DFT results

The (112) surface of Ba2Ca2BiSbS [I4mm] (ending in half a plane of Ca over Ba and Sb, from the bulk band edges) was studied in r2SCAN+rVV10, where its electron affinity equals 1.87 eV. The (010) facet of beta-AgGaO2 (terminated by O over AgGa, from the bulk band edges) was studied in HSE06, where its electron affinity equals 5.60 eV. The (100) facet of tetragonal K2CaZr(C2O4)4·8H2O [I-4, No. 82] (terminated by O over O (out of 3 O), C, half a layer of H, C, 2 O (out of 3 O), O, 2 H, 2 O and O, from the bulk band edges) was studied in HSE06, where its electron affinity equals 3.39 eV. Within r2SCAN+rVV10, the (10-1) facet of monoclinic BaAgScTe3 [P2_1/m, No. 11] (terminated by Ba over Te, from the bulk band edges) is found to have an electron affinity of 2.24 eV. The (010) facet of triclinic In(SeO3)(OH) [P-1, No. 2] (terminated by 2 O over Se, from the bulk band edges) was studied in r2SCAN, where its electron affinity equals 3.02 eV. The (001) surface of Sr2Al6O11 [Pnnm] (ending in AlO2 (out of AlO4) over Sr4Al2O6, from the bulk band edges) was studied in HSE06, where its electron affinity equals 0.75 eV. The (001) surface of Zn2MoO4(SeO3) [P21] (ending in OSe over 2 O, from the bulk band edges) was studied in HSE06, where its electron affinity equals 3.06 eV. The (010) facet of triclinic Cu3Cr4(PO4)6 [P-1, No. 2] (terminated by O over CrO2, from the bulk band edges) was studied in r2SCAN+U, where its electron affinity equals 5.85 eV. Within r2SCAN+rVV10, the (001) facet of orthorhombic C12H12HoNaO12 [C222_1, No. 20] (terminated by 2 H (out of CH2) over O, O, O, C (out of CH2) and H, from the bulk band edges) (remark: 4f levels left out) is found to have an electron affinity of 3.35 eV. The (100) facet of tetragonal ordered Mg0.5Zn0.5Se [P-4m2, No. 115] (terminated by ZnSe over MgSe, from the bulk band edges) was studied in HSE06, where its electron affinity equals 3.86 eV. Within HSE06, the (111) facet of monoclinic Pb2PdBr6 [P2_1/c, No. 14] (terminated by Br over Br and Br, from the bulk band edges) is found to have an electron affinity of 4.84 eV. The (110) surface of GdVO4 [I41/amd] (ending in 2 O over GdV, from the bulk band edges) was studied in HSE06, where its electron affinity equals 4.27 eV. Within r2SCAN, the (001) facet of α-PbO2-type ZnF2 (terminated by F over Zn, from the bulk band edges) is found to have an electron affinity of 4.43 eV. Within HSE06, the (001) facet of tetragonal ordered Hf0.5Ti0.5O2 [I-4m2, No. 119] (terminated by O over Ti, from the bulk band edges) is found to have an electron affinity of 3.90 eV. Within HSE06, the (101) surface of Ba5Bi3O [I4/mcm] (ending in half a plane of Ba over Bi, pattern: 1 of 2 that end so, from the bulk band edges) is found to have an electron affinity of 1.96 eV. Within HSE06, the (001) facet of monoclinic LiMo2SbO8 [C2/c, No. 15] (terminated by half a layer of LiO2 over O, from the bulk band edges) is found to have an electron affinity of 5.21 eV.